Calculated properties

Within PBE, the neutral v_P defect (site 3 of 3) in Ge3NaP3 (Pmc2_1) (supercell of 28 atoms) is found to have a net spin magnetization integrated over the cell of 1 μB. The neutral v_N defect (site 2 of 4) in Al5N6Sc (R3) (supercell of 24 atoms) was studied in PBE, where its net spin magnetization integrated over the cell equals 1 μB and its highest spin moment of any atom equals 0.174 μB. Within PBEsol, the neutral v_N defect (next to 1 Ge and 2 Si) in Ge3N8Si3 (P-6) (supercell of 28 atoms) (remark: doubtful) is found to have a net spin magnetization integrated over the cell of 0.389 μB and a highest spin moment of any atom of 0.022 μB. Zn substituting for Al (site 1 of 3) in InAl3O6 (R3) (1 in 12) was studied in r²SCAN, where its net spin magnetization integrated over the cell equals 1 μB and its highest spin moment of any atom equals 0.086 μB. A neutral Ti-on-Cd antisite in CdMnTi2O6 (Pc) (40-atom cell) was studied in PBEsol (remark: not the ground state; doubtful: the moment doesn't fit the electron count, so bands are partly filled on this k-mesh), where its net spin magnetization integrated over the cell equals 20.99 μB and its highest spin moment of any atom equals 3.992 μB. Within r²SCAN, the Mo_V defect in CaV2O6 (calcium metavanadate) (C2/m) (dopant: Mo, 16.7%) is found to have a net spin magnetization integrated over the cell of 1 μB and a highest spin moment of any atom of 0.438 μB. Within r²SCAN+D4, the neutral v_Zn defect in MgO4SiZn (Imma) (supercell of 28 atoms) is found to have a net spin magnetization integrated over the cell of 2 μB and a highest spin moment of any atom of 0.201 μB. Within HSE06, a neutral As vacancy in GaAs (Cmc21) (under +1% of biaxial strain in the (10-10) plane, 32-atom cell) (remark: doubtful) is found to have a net spin magnetization integrated over the cell of 0.250 μB and a highest spin moment of any atom of 0.024 μB.